DFT results

D019 Fe3Sn [P63/mmc], cadmium atom occupying an iron lattice site (Cd_{Fe}), substitution level 1/18 / HISS (remark: doubtful: the cells may be in different spin or electronic states, so their differences needn't come from the stated change) / density of states within about 0.4 eV of the Fermi level 0.219 states/eV per atom / spin polarisation near the Fermi level -9.25 % / net spin moment of the cell 49.95 μB / largest spin moment on one atom 3.194 μB
(110)-oriented tetragonal Ti2TaMn surface [P4/mmm], film 16.8 angstroms in thickness / r²SCAN / mean distance to the nearest neighbour 2.590 Å / distance between the film's outermost nuclei 14.67 Å / shortest distance between two atoms 2.460 Å
Ge [P43212], Sn substituting for Ge (site 1 of 2), 1 in 48 / r²SCAN / lattice constant a 5.967 Å / lattice constant c 7.136 Å / mean distance from the doped site to its 4 nearest neighbours 2.626 Å / change in volume per atom 0.928 %
trigonal ZrMoSe3Te [P3m1], sulfur atom occupying a selenium lattice site (S_{Se}) (site 3 of 3), substitution level 1/12 / MVS / density of states within about 0.4 eV of the Fermi level 0.354 states/eV per atom
orthorhombic HfSi2C3 [Imm2], lanthanum atom occupying a hafnium lattice site (La_{Hf}), substitution level 1/9 / r²SCAN / substitution energy 2.80 eV
C54 TiSi2 [Fddd] / PET-OMat-S (machine-learned potential) / energy of formation -0.55 eV/atom; vs experiment: formation enthalpy = -42.9 kcal/mol (298 K)
cubic SrCu7O12 [Im-3], nickel atom occupying a copper lattice site (Ni_{Cu}) (4-fold site), substitution level 1/14 / PBEsol / substitution energy -0.49 eV
hexagonal Pt2Si [P-62m] / r²SCAN / density of states within about 0.4 eV of the Fermi level 0.205 states/eV per atom
(101)-oriented tetragonal Ti6CBi2 surface [I4/mmm], film 14.5 angstroms in thickness / PBEsol / mean distance to the nearest neighbour 2.289 Å / distance between the film's outermost nuclei 12.73 Å / shortest distance between two atoms 2.043 Å
orthorhombic Al2SiO5 [Cmcm] / BEEF-vdW / mean electron mass 0.42 m_e
monoclinic CdGa2GeO6 [C2/c] / vdW-DF2 (remark: doubtful: it includes the strain energy of another functional's geometry) / energy of formation -1.69 eV/atom
Ti3W3Al2C4 [P3m1], neutral W vacancy (site 2 of 3), 48-atom cell / r²SCAN+SOC / density of states within about 0.4 eV of the Fermi level 0.398 states/eV per atom
Ag3Sn4 [P-1] / GAM / density of states within about 0.4 eV of the Fermi level 0.388 states/eV per atom
AuO [P21/c], (110) surface, 7.8 Å film / LDA / work function 6.64 eV
(10-10)-oriented hexagonal Sc2ZrO surface [P63/mmc], film 13.6 angstroms in thickness / r²SCAN / computed band gap 0.00 eV
A15 Mo3Ge / WC / density of states within about 0.4 eV of the Fermi level 0.512 states/eV per atom